Simulation summary

AuAgK2O2 (No. 12) by PBEsol => volume 26 Å³ per atom